Task: estimate the transition-state theory on HSE06-D3(BJ)//r2SCAN+rVV10 result for the reaction O-H* + ZrCl4 → O-ZrCl3* + HCl on amorphous SiO$_{2}$ with 4.1×10¹⁴ OH/cm² (1.45 nm² supercell, gas pressure 10 Pa) (remark: not checked against measurements; one patch of a glass that a learned potential made; the slab has a lower form).
Answer: −k$_{B}$ d ln k$_{des}$/d(1/T) of the gaseous product at 250 °C 0.35 eV and log10 of the desorption rate constant of the gaseous product in s⁻¹ at 250 °C 12.2

Task: estimate the transition-state theory on ωB97M-V//r2SCAN+rVV10 result for the reaction Ru(tmm)(CO)3 → Ru(tmm)(CO)2* + CO (Ru(tmm)(CO)3 = tricarbonyl(trimethylenemethane)ruthenium) at a full inhibitor layer of butylamine (bound by BuNH2 → C4H11N*; 1.7 per nm²), less one molecule per cell, on amorphous Si3N4 with 4.3 NH2 and 4.3 NH per nm² (1.16 nm² cell, gas at 10 Pa) (remark: not checked against measurements; its edge-sharing tetrahedra may be unusually reactive; one patch of a glass that a learned potential made; other bonds change too; the slab has a lower form; with estimated vibrations).
Answer: −k$_{B}$ d ln k$_{des}$/d(1/T) of the gaseous product at 250 °C 0.18 eV and log10 of the desorption rate constant of the gaseous product in s⁻¹ at 250 °C 12.5

Task: estimate the transition-state theory on HSE06-D3(BJ)//r2SCAN+rVV10 result for the reaction O-H* + MoO2Cl2 → O-MoO2Cl* + HCl on hydroxylated monoclinic HfO2(-111), with 2.3 terminal OH and 2.3 bridging OH per nm² (1.31 nm² cell, gas at 10 Pa) (remark: not checked against measurements; with estimated vibrations).
Answer: −k$_{B}$ d ln k$_{des}$/d(1/T) of the gaseous product at 250 °C 0.38 eV and log10 of the desorption rate constant of the gaseous product in s⁻¹ at 250 °C 11.4